Calculations on InBNAs in P3m1 (at 0.5 GPa) with GGA-PBEsol yield a density of states N(E) averaged over approximately E$_{F}$ ± 0.2 eV of 0.380 states/eV per atom.

Calculations on W3HfSi5 in Cm with GGA-PBEsol yield a density of states N(E) averaged over approximately E$_{F}$ ± 0.2 eV of 0.381 states/eV per atom.

Calculations on SrCd2S3 in Cmmm with revPBE yield a density of states N(E) averaged over approximately E$_{F}$ ± 0.2 eV of 0.114 states/eV per atom.

Calculations on TaSiC$_{2}$ in #25 with revPBE yield a density of states N(E) averaged over approximately E$_{F}$ ± 0.2 eV of 0.337 states/eV per atom and an average band velocity magnitude at E$_{F}$ of 3.920 10⁵ m/s.